Computed values

compound & space group & system & theory & remark & a$_{iso}$(²⁷Al) [MHz] & ²⁷Al anisotropic hyperfine constant b (A∥ = a + 2b) [MHz] \\
\hline
wurtzite AlN & - & substitutional Y impurity at the Al site next to a substitutional Zr impurity at the Al site (YAl–ZrAl), charge 0, spin 1/2, about Cs symmetry, nucleus: Al with 4 N at 1.84 to 1.90 Å, 5.59 Å from the atom with the most spin, mean of 2 alike & PBEsol on HSE06 geometries & rough, as it's sensitive to the k-mesh; the isotropic part lacks core polarization & 6.12 & 0.27 \\
HfZrO4 & Pc & Al on Zr's site next to La on Hf's site, polar orthorhombic phase, Hf and Zr in alternate (001) planes, charge -1, spin 1/2, about C1 symmetry, nucleus: Al with 5 O at 1.84 to 1.99 Å, part of the defect, 1.88 Å from the atom with the most spin & r2SCAN on HSE06 geometries & this charge is never the stable one; the isotropic part lacks core polarization & -9.87 & 0.93 \\
alpha-Al$_2$O$_3$ & R$\bar{3}$c & substitutional Y impurity at the Al site next to a substitutional Zr impurity at the Al site (YAl–ZrAl), charge -1, spin 1, about C1 symmetry, nucleus: Al with 6 O at 1.84 to 2.02 Å, 3.55 Å from the atom with the most spin & r2SCAN on HSE06 geometries & the isotropic part lacks core polarization & 10.6 & 0.64 \\
HfSiO$_4$ & I4$_1$/amd & substitutional Al impurity at the Si site next to a substitutional P impurity at the Si site (AlSi–PSi), charge -1, spin 1/2, about C1 symmetry, nucleus: Al with 4 O at 1.72 to 1.73 Å, part of the defect, 3.75 Å from the atom with the most spin & HSE06 & this charge is never the stable one; the isotropic part lacks core polarization & -0.18 & 0.25 \\
anatase TiO2 & I41/amd & Al on Ti's site next to interstitial H, charge +1, spin 1/2, about Cs symmetry, nucleus: Al with 6 O at 1.84 to 1.98 Å, part of the defect, 1.92 Å from the atom with the most spin & DD-PBE0 on HSE06 geometries & a lower, rearranged state exists; the isotropic part lacks core polarization & -19.3 & 1.12 \\
A-type La$_2$O$_3$ & - & substitutional Al impurity at the La site next to the O vacancy (AlLa–VO), charge +1, spin 1/2, on the O site with 6 La at a mean 2.73 Å, about Cs symmetry, nucleus: Al with 4 O at 1.80 to 1.81 Å, part of the defect, 6.01 Å from the atom with the most spin & HSE06 & the isotropic part lacks core polarization & -2.33 & 0.29 \\